Calculated properties

At the PBEsol level, Bi₃Rh₃O₁₁ in Pn3̄ shows an incompressibility of 154 GPa.

According to r²SCAN, the Nb₂CH (0001) surface in R3̄m has a surface energy of 1.83 J/m2.

According to r²SCAN, Pt₃Se₄ in R3̄m has a degree of current spin polarization (negative when minority-spin dominated) of 0.00 %, an ωp,min over all directions of 2.72 eV, a highest Drude plasma frequency along any direction of 4.51 eV, a resistivity–mean free path product of 19.8 10⁻¹⁶ Ω m², a best-axis ρλ product of 15.7 10⁻¹⁶ Ω m² and a ρ × λ (worst-case axis) of 41.6 10⁻¹⁶ Ω m².

According to r²SCAN, the ordered AgGa₀.₅Al₀.₅Te₂ (001) surface in I4̄2m has a surface energy of 0.27 J/m2.

According to r²SCAN+rVV10, magnesium germanium arsenide (MgGeAs₂) in I4̄2d has a mass per unit volume of 4.20 g/cm³, an energy above the lowest-energy combination of other phases of 13 meV per atom and a cohesion energy of 3.35 eV atom⁻¹.

According to r²SCAN+rVV10, Sc₂SnTe in R3̄m has a magnetic moment of 0.00 μB/atom.

At the r²SCAN+rVV10 level, the (10-10) surface of RaZrS3 in P63/mmc shows a surface energy of 0.42 J/m2.

At the r²SCANh level, Li5Sc4WIr4AuSn5 in I-4 (remark: without LO-TO splitting) shows a top zone-centre optical mode of 405 cm-1.

At the Boltzmann transport with scattering in proportion to the density of states (r²SCAN's bands fitted to HSE06's, with spin-orbit coupling) level, KCuCl₄ in I4/mcm (temperature: 300, bands: hse06, doping: 19) shows an n-type Seebeck coefficient S (10¹⁹ cm⁻³, 300 K, DOS-proportional scattering) of -370 uV/K and a thermoelectric power for 10¹⁹ holes/cm³ at 300 K in the DOS scattering model of 464 uV/K.

According to HSE06, AlGe₂As in I4̄2d has a mean atomic volume of 23.7 Å³/atom.

According to r²SCAN, alpha-aluminum phosphate has a theoretical bandgap of 6.52 eV. Experimentally, AlPO4 (phase not stated) has an optical gap of 8.1 eV.

At the r²SCAN+rVV10 level, ZrSnTe₃ in Pnma shows a lattice thermal conductivity along the most conductive direction at 300 K (BTE, r2SCAN) of 2.21 W m⁻¹ K⁻¹.